Crystal	Symmetry	Functional	Remark	Result
barium oxide (100) [Fm-3m] covered by cadmium telluride (110) [F-43m]	-	r²SCAN+rVV10 with HSE06 band edges	-	valence offset (film less substrate) 0.639 eV; conduction offset (film less substrate) -1.30 eV
Ti2B	I4/mcm, #140	r2SCAN	-	theoretical band gap 0.00 eV
P-4m2 HgCdTe2(001) [zincblende (100)] on P42/mnm MgTa2O6(100)	-	r²SCAN+rVV10	-	work of separation 0.420 J/m²; shortest distance across 2.94 Å; interface dipole -0.567 eV
Gd3BiO3(001) [C2/m] covered by magnesium bromide (0001) [P-3m1]	-	r²SCAN+rVV10	-	work of separation 0.321 J/m²; shortest distance across 3.17 Å; interface dipole -0.148 eV
Fm-3m Pt(111) on Pm-3m LaCd(111)	-	r²SCAN+rVV10	-	work of separation 3.92 J/m²; shortest distance across 2.74 Å; contact potential 3.39 eV
Ti3In on amorphous Al2O3	-	r2SCAN	a learned potential made the glass; this method failed a lab check: effective work function on HfO₂	effective work function 3.81 eV
1L-WTeS/1L-In2Se3-tet	-	r²SCAN+rVV10 with HSE06 band edges	this method failed a lab check: barrier for holes	hole barrier from the lower sheet into the upper 0.554 eV
F-43m BeTe(110) on R-3c Cr2O3(01-12)	-	r²SCAN+rVV10 with HSE06 band edges	-	valence offset (film less substrate) 2.65 eV; conduction offset (film less substrate) 0.488 eV